Simulation summary

| crystal | symmetry | theory | remark | ΔHf [eV atom⁻¹] |
|---|---|---|---|---|
| MgBiO3 | R-3, No. 148 | r2SCAN | - | -1.75 |
| Zn3SnSeTe3 | P4/mmm, No. 123 | PBEsol | - | -0.19 |
| In10PN | P2/m, No. 10 | PBEsol | - | 0.09 |
| In3GaAsSb3 | R3m, No. 160 | r2SCAN+rVV10 | - | -0.21 |
| Mo3S5Se | Cm, No. 8 | HSE06 | doubtful: it includes the strain energy of another functional's geometry | -0.65 |
| Mg4LaZn3 | P4/mmm, No. 123 | HSE06 | - | -0.14 |
| MoSi | Pm-3m, No. 221 | MS2 | - | 0.03 |
| In2GaAl3Sb6 | P31m | WC | doubtful: it includes the strain energy of another functional's geometry | -0.10 |
| AlPbP | P3m1, No. 156 | PET-MAD-S 1.6 (machine-learned potential) | - | -0.28 |
| KGeO2H | Cmcm, No. 63 | r2SCAN | - | -1.03 |
| YSc2In2N5 | R-3m, No. 166 | PBEsol | - | -1.12 |
| Sc3Al2GaN6 | P3m1, No. 156 | PBEsol | - | -1.38 |